Calculated properties

formula	system	functional	remark	Fermi contact coupling of 69Ga at the atom carrying the most spin, charge state 0 [MHz]
N vacancy in the interfacial region of pseudomorphic Al$_{0.5}$Ga$_{0.5}$N on GaN(0001)	depth 6.1 Å in GaN, interface 2 = N-polar (000$\bar{1}$) GaN meeting Al$_{0.5}$Ga$_{0.5}$N, 4 Ga nearest neighbours	HSE06	one site in one model; this method missed its lab check	799.1